Calculated properties

Within DFT-r2SCAN, HgCdOSe (space group Pca21) is found to have a formation energy per atom of -0.63 eV per atom.

TiTaPd₄ (space group No. 123) was studied in DFT-r2SCAN, where its formation energy per atom equals -0.55 eV per atom.

Within DFT-r2SCAN, Zr₂Ru (space group No. 123) is found to have a formation energy per atom of -0.46 eV per atom.

Within DFT-r2SCAN, Y₂Cu₃ZnGa₄ (space group No. 115) is found to have a formation energy per atom of -0.51 eV per atom.

RhPd₃B₂ (space group No. 12) was studied in DFT-r2SCAN, where its formation energy per atom equals -0.28 eV per atom.

Within DFT-r2SCAN, Au6GaAl3 (space group P21/m) is found to have a formation energy per atom of -0.28 eV per atom.

Within DFT-r2SCAN, La₂TaON₃ (space group No. 71) is found to have a formation energy per atom of -2.02 eV per atom.

Within DFT-r2SCAN, ScMgPd₄Sn₂ (space group No. 166) is found to have a formation energy per atom of -0.77 eV per atom.

CoMn₅S₈ (space group No. 216) was studied in DFT-r2SCAN, where its formation energy per atom equals -0.88 eV per atom.

Co₂Pt (space group No. 12) was studied in DFT-r2SCAN, where its formation energy per atom equals -0.08 eV per atom.

La₂YAg₂ (space group No. 11) was studied in DFT-r2SCAN, where its formation energy per atom equals -0.20 eV per atom.

Within DFT-r2SCAN, UNi₂Ru (space group No. 123) is found to have a formation energy per atom of -0.33 eV per atom.